An In atom (bonded to 5 O; to 6 O without the defect; 1.89 Å from the defect) at an O vacancy (charge 0; the missing O was bonded to 2 In and 1 Zn; nearest metals Zn at 1.6 Å, In at 1.9 Å, In at 1.9 Å, Ga at 3.3 Å and Zn at 3.6 Å) in a-InGaZnO4 (cooling rate 3 K/ps) was studied in r²SCAN (remark: not checked against measurements; a learned potential made the glass; with the core hole its sign may differ), where its initial-state In 1s binding energy relative to the average for indium in the defect-free film equals 0.40 eV and its initial-state In 1s core-level shift (CLS) from the same atom's binding energy in the pristine structure equals 0.59 eV.